Calculated properties

the aqueous cleavage of the Si-N bond of Si(NH2)2(OH)-NHSiH3 (a cluster model of silicon nitride) by NH2OH attacking through its O (3 extra explicit H2O, [etchant] = 1 M, associative pathway) was studied in ωB97M-V/SMD//B3LYP-D4 (remark: this method missed its lab check; no saddle was found, so a constrained structure stands in for it), where its electronic energy of the fourth transition state relative to the separated reactants (Si-N breaks and H transfer) equals -12.6 kJ/mol.